Calculated properties

HSE06-D3(BJ)//r²SCAN+rVV10 gives the etch step *Ga + *AsH2 + HCl(g) → *Ga-Cl + AsH3(g) (HCl turning AsH2 into AsH3; once the site has reacted with 1 HCl) on GaAs(110), with one OH on each top Ga and one H on each top As (1.35 nm² cell) (remark: not checked against measurements; a barrierless path may exist; a higher saddle may lie on the way; a lower path may exist; a surface atom is also pulled from its site; the saddle covers only a later part of the step; the surface is metastable, as it has a lower form) an apparent activation barrier relative to the separated reactants of 0.24 eV. rev-vdW-DF2//r²SCAN+rVV10 gives the reaction MoCl5 → MoCl4* + Cl* at a full inhibitor layer of ethanol (bound by EtOH → C2H5O* + ½ H2; 4.2 per nm²), less one molecule per cell, on pristine Pt(111) (1.67 nm² cell) (remark: not checked against measurements; from a constrained structure, not a true saddle; the inhibitors move aside, over an unknown barrier) a ΔE$_{TS}$ (vs. separated reactants) of -0.77 eV, a barrier height measured from the adsorbed state of 0.46 eV and a TS energy on the inhibited surface relative to that on the uninhibited surface, each at its best site of 1.59 eV. rev-vdW-DF2//r²SCAN+rVV10 gives the reaction N-H* + HfCp(NMe2)3 → N-Hf(C5H5)(NMe2)2* + HNMe2 (HfCp(NMe2)3 = (cyclopentadienyl)tris(dimethylamido)hafnium) at a full inhibitor layer of CF3COOH (bound by CF3COOH + NH2* → C2O2F3* + NH3; 3.4 per nm²), less one molecule per cell, on amorphous Si3N4 with 4.3 NH2 and 4.3 NH per nm² (1.16 nm² cell) (remark: not checked against measurements; an unconfirmed saddle; its edge-sharing tetrahedra may be unusually reactive; one patch of a glass that a learned potential made; the slab has a lower form) a ΔE$_{TS}$ (vs. separated reactants) of 0.73 eV, a barrier height measured from the adsorbed state of 1.62 eV and a TS energy on the inhibited surface relative to that on the uninhibited surface, each at its best site of 1.04 eV. optB88-vdW//r²SCAN+rVV10 predicts that the reaction Ru(EtCp)2 → C14H17Ru* + H* (by C-H scission, and then H2O leaves to the gas; Ru(EtCp)2 = bis(ethylcyclopentadienyl)ruthenium) at a full inhibitor layer of (dimethylamino)trimethylsilane (bound by SiMe3(NMe2) + H* → SiC3H9* + C2H7N; 2.8 per nm²), less one molecule per cell, on native copper oxide modeled as Cu$_2$O(100) with 5.6 bridging OH nm⁻² (1.43 nm² cell) (remark: not checked against measurements; from a constrained structure, not a true saddle; the highest top is that of the by-product's leaving; the true top may be higher) has a ΔE$_{TS}$ (vs. separated reactants) of 0.74 eV, a barrier height measured from the adsorbed state of 1.81 eV and an energy of an earlier top, at which the bonds change (relative to the separated reactants) of 0.57 eV. rev-vdW-DF2//r²SCAN+rVV10 gives the reaction O-[C3H9Si]* + Ru(EtCp)2 → O-Ru(EtCp)* + [C3H9Si]EtCp (Ru(EtCp)2 = bis(ethylcyclopentadienyl)ruthenium) at a full inhibitor layer of (diethylamino)trimethylsilane (bound by SiMe3(NEt2) + H* → SiC3H9* + C4H11N; 0.7 per nm²) on methylated amorphous SiO2 (a model of SiOCH), with 2.8 Si-CH3 and 1.4 OH per nm² (1.45 nm² cell) (remark: not checked against measurements; from a constrained structure, not a true saddle; one patch of a glass that a learned potential made; the slab may have a lower form) a ΔE$_{TS}$ (vs. separated reactants) of 3.70 eV and a barrier height measured from the adsorbed state of 4.42 eV. PBE0-D3(BJ) on r²SCAN+rVV10 geometries gives the reaction Si-O + H2S → Si-SH + H-O of one molecule with one Si-O bond in methylated silica glass (SiCOH) with three Si atoms for every two methyl groups (simulation cell Si$_{27}$C$_{18}$O$_{45}$H$_{54}$) (at one 1.63 Å bond picked for a low transition state, with the attacked Si bonded to 4 O, and the leaving O to 2 Si at an angle of 126° to the bond) (remark: barely checked against measurements; the glass is a bond-switching model; probably about 0.2 eV too low, to judge by coupled cluster on molecules) a transition state energy E$_{TS}$ (referenced to the free gas and pristine glass) of 1.42 eV and a barrier to reaction from the molecule's energetically most favourable state beside the bond of 1.79 eV. rev-vdW-DF2 on r²SCAN+rVV10 geometries predicts that the reaction Ti-O + H2O → Ti-OH + H-O of one molecule with one Ti-O bond in TiO$_2$ in the amorphous state (at one 1.82 Å bond picked for a low product, with the attacked Ti bonded to 5 O, and the leaving O to 2 Ti at an angle of 146° to the bond) (remark: barely checked against measurements; a learned potential made the glass; other bonds change too; probably about 0.2 eV too low, to judge by coupled cluster on molecules; the search is unsure in glasses with a metal; the attacked bond doesn't fully break) has a transition state energy E$_{TS}$ (referenced to the free gas and pristine glass) of 0.84 eV and a barrier to reaction from the molecule's energetically most favourable state beside the bond of 0.35 eV. rev-vdW-DF2//r²SCAN+rVV10 gives the reaction [C2H2N3]* + Mo(CO)6 → [C2H2N3]Mo(CO)5* + CO at a full inhibitor layer of 1,2,4-triazole (bound by triazole + OH* → C2H2N3* + H2O; 2.7 per nm²) on amorphous Al2O3 with 7.2 OH per nm² (1.11 nm² cell) (remark: not checked against measurements; an unconfirmed saddle; one patch of a glass that a learned potential made; the slab has a lower form) a ΔE$_{TS}$ (vs. separated reactants) of 0.99 eV and a barrier height measured from the adsorbed state of 1.63 eV. r²SCAN on r²SCAN+rVV10 geometries predicts that the reaction Si-N + NH3 → Si-NH2 + H-N of one molecule with one Si-N bond in a-SiN:H with 20 at.% H (Si$_{44}$N$_{62}$H$_{26}$ model) (mean over 3 typical bonds) (remark: barely checked against measurements; the glass is a bond-switching model; probably about 0.2 eV too low, to judge by coupled cluster on molecules; at some sites the attacked bond doesn't fully break) has a transition state energy E$_{TS}$ (referenced to the free gas and pristine glass) of 3.64 eV and a barrier to reaction from the molecule's energetically most favourable state beside the bond of 3.19 eV. HSE06-D3(BJ)//r²SCAN+rVV10 predicts that the reaction O-H* + HfCl4 → O-HfCl3* + HCl at a full inhibitor layer of acetylacetone (enol) (bound by Hacac + OH* → C5H7O2* + H2O; 3.0 per nm²), less one molecule per cell, on hydroxylated m-ZrO$_2$(-111), bridging OH coverage 4.5 nm⁻² (1.33 nm² cell) (remark: not checked against measurements; a lower path may exist; the reference layer relaxed to a lower form; the top may be a constrained point on the way into the layer) has a ΔE$_{TS}$ (vs. separated reactants) of -1.33 eV and a TS energy on the inhibited surface relative to that on the uninhibited surface, each at its best site of 1.48 eV. optB88-vdW//r²SCAN+rVV10 gives the reaction Hf(NMe2)4 → C8H23HfN4* + H* (by C-H scission; Hf(NMe2)4 = tetrakis(dimethylamido)hafnium) at a full inhibitor layer of acetic acid (bound by AcOH → C2H3O2* + ½ H2; 7.4 per nm²), less one molecule per cell, on bare W(110) (1.48 nm² cell) (remark: not checked against measurements) a ΔE$_{TS}$ (vs. separated reactants) of 1.56 eV, a barrier height measured from the adsorbed state of 2.26 eV and a TS energy on the inhibited surface relative to that on the uninhibited surface, each at its best site of 4.48 eV. r²SCAN on r²SCAN+rVV10 geometries gives the reaction Hf-O + H2 → Hf-H + H-O of one molecule with one Hf-O bond in HfSiO$_4$ in the amorphous state (lowest found in a search over such bonds) (remark: barely checked against measurements; a learned potential made the glass; probably about 0.2 eV too low, to judge by coupled cluster on molecules; the search is unsure in glasses with a metal; the attacked bond doesn't fully break) a transition state energy E$_{TS}$ (referenced to the free gas and pristine glass) of 1.06 eV.